orthorhombic AuKS (Cmcm) (-0.8% uniaxial strain along [001]) was studied in SevenNet-0 (machine-learned potential) (remark: doubtful: it relaxed to a cell whose proportions differ from the given one's by over 8%), where its E(ε) − E(0) equals 0.043 meV per atom and its uniaxial stress (tension positive) equals -0.052 GPa.